{"compound": "IrCuPt4", "space_group": "I422", "method": "MS-PBEl", "enthalpy of formation [eV/atom]": 0.30}
{"compound": "NiAs-type BaO", "space_group": "P63/mmc", "system": "+1% biaxial strain in the (10-10) plane", "method": "r2SCAN", "strain energy E_s [meV atom⁻¹]": 1.472, "average in-plane stress (σ_xx + σ_yy)/2 (tensile > 0) [GPa]": 1.319}